First-principles data

Q: What does r2SCAN give for CuGa2O(SeO3)3 in Pmna?
A: The net magnetization is 0.00 μB per atom.

Q: What does r2SCAN give for the (0001) surface plane of AgZnAl2 in R-3m (terminated by Ag over Al)?
A: The work function is 4.60 eV.

Task: estimate the r2SCAN result for the (011) surface of CuPdRhS4 in Imma (ending in Cu over 3 S).
Answer: work function 6.19 eV

Task: estimate the r2SCAN result for a dilute C-on-N substitution in eta-Mo3Fe3N in Fd-3m (remark: with a chemical potential of -1.09 eV for the replaced atom).
Answer: heat of solution with respect to the pure elemental solute -0.17 eV

Task: estimate the HSE06 result for Sn on Ga's site next to Sn on Ga's site in wurtzite GaN in P63mc (remark: at or just beyond a band edge in HSE06).
Answer: trap level E_t − E_v (+1/0) 3.19 eV and trap depth E_c − E_t (+1/0) 0.01 eV

Q: What does r2SCAN+rVV10 give for the (0 1 1) surface plane of InSe3 in P1 (terminated by 0.5 Se (out of 2 Se) over Se and, on the other side, terminated by 1.5 Se (out of 2 Se) over Se)?
A: The average surface energy is 0.18 J/m² and the mean direction-averaged surface stress (tensile positive) is 0.1 N/m.

Task: estimate the r2SCAN with HSE06 band edges result for interstitial Mg in MgSO4 in Pnma (remark: further charges may be stable).
Answer: FWHM at 300 K of the luminescence from hole capture by a centre of charge 0 0.89 eV

Task: estimate the r2SCAN+rVV10 result for the (0 0 1) surface plane of Sc5SbTe5 in C2/m (terminated by a half layer of Te over ScTe).
Answer: isotropic surface stress f (tensile positive) 0.5 N/m